Calculated properties

cadmium diphosphide (No. 164) was studied in r²SCAN+D4, where its density ρ equals 5.31 g/cm³ and its DOS at E<sub>F</sub> equals 0.309 per eV per atom. In experiments on CdP2 (α, Pna21), the density is 4.19 g/cm³ (single crystal, directly measured density).